Within r2SCAN+SOC, Y3RhGa3Si2 in P-62m is found to have an electronic density of states near the Fermi level (within about 0.2 eV) of 0.241 states/eV per atom.

Within r2SCAN+D4+SOC, In₄BSb₅ in Imm2 (+1% biaxial strain in the (001) plane) is found to have an electronic density of states near the Fermi level (within about 0.2 eV) of 0.040 states/eV per atom, an elastic strain energy of 1.390 meV/atom and an average in-plane stress (tensile positive) of 0.720 GPa.

MoRuHg in I4mm (on the lattice of MoRuAu) was studied in optB88-vdW, where its electronic density of states near the Fermi level (within about 0.2 eV) equals 0.648 states/eV per atom and its mean magnitude of the group velocity on the Fermi surface equals 3.279 10⁵ m/s.

HfPt₂ in I4/mmm was studied in BLYP, where its electronic density of states near the Fermi level (within about 0.2 eV) equals 0.509 states/eV per atom and its mean magnitude of the group velocity on the Fermi surface equals 4.411 10⁵ m/s.

Within r2SCAN, VRh₇ in Fm3̄m is found to have an electronic density of states near the Fermi level (within about 0.2 eV) of 0.940 states/eV per atom.

Within rev-vdW-DF2, Nb₃Mo₃RuIr in Pmm2 is found to have an electronic density of states near the Fermi level (within about 0.2 eV) of 0.988 states/eV per atom.

FeCo₂AlC in P4/mmm (-1% biaxial strain in the (100) plane) was studied in r2SCAN, where its electronic density of states near the Fermi level (within about 0.2 eV) equals 0.406 states/eV per atom, its spin polarisation in the vicinity of the Fermi level equals -15.18 %, its max. atomic spin moment m_s equals 2.042 Bohr magnetons, its elastic strain energy equals 3.026 meV/atom and its average in-plane stress (tensile positive) equals -4.877 GPa.

Within r2SCAN, Nb₃Pd₂ in I4/mmm (+1.5% biaxial strain in the (001) plane) is found to have an electronic density of states near the Fermi level (within about 0.2 eV) of 0.791 states/eV per atom, an elastic strain energy of 8.150 meV/atom and an average in-plane stress (tensile positive) of 5.009 GPa.

Sc2ZrN2 in R-3m was studied in HSE03+SOC, where its electronic density of states near the Fermi level (within about 0.2 eV) equals 0.420 states/eV per atom.

ReRh2 in Immm was studied in HSE06, where its electronic density of states near the Fermi level (within about 0.2 eV) equals 0.557 states/eV per atom, its mean magnitude of the group velocity on the Fermi surface equals 6.659 10⁵ m/s, its Voigt–Reuss–Hill shear modulus equals 199.7 GPa, its Young's modulus E in the Hill approximation equals 503.0 GPa, its isotropic Poisson ratio (VRH) equals 0.260 and its polycrystalline longitudinal sound velocity equals 6.231 km s⁻¹.

Lu2PbI2 in R-3m (-0.75% biaxial strain in the (0001) plane) was studied in optB88-vdW, where its electronic density of states near the Fermi level (within about 0.2 eV) equals 0.158 states/eV per atom, its elastic strain energy equals 0.855 meV/atom and its average in-plane stress (tensile positive) equals -0.477 GPa.

Within r2SCAN, MgPd2In in Fm-3m (on the lattice of TiPd2In) is found to have an electronic density of states near the Fermi level (within about 0.2 eV) of 0.355 states/eV per atom and a mean magnitude of the group velocity on the Fermi surface of 10.18 10⁵ m/s.

Within PBEsol, Ni₃PtAl₄ in Pmmm (on the lattice of Ru3PtAl4) is found to have an electronic density of states near the Fermi level (within about 0.2 eV) of 0.399 states/eV per atom.

Within r2SCAN+rVV10+SOC, CrGa₂S₄ in P3̄m1 is found to have an electronic density of states near the Fermi level (within about 0.2 eV) of 0.494 states/eV per atom, a max. atomic spin moment m_s of 3.629 Bohr magnetons and a max. abs. orbital moment on a single atom of 0.017 Bohr magnetons.

A15 Ta₃Sb was studied in AM05, where its electronic density of states near the Fermi level (within about 0.2 eV) equals 0.404 states/eV per atom.

Within PBEsol, ordered HgS₀.₈Se₀.₂ in I4/mmm (on the lattice of Pb5S4Se) is found to have an electronic density of states near the Fermi level (within about 0.2 eV) of 0.690 states/eV per atom.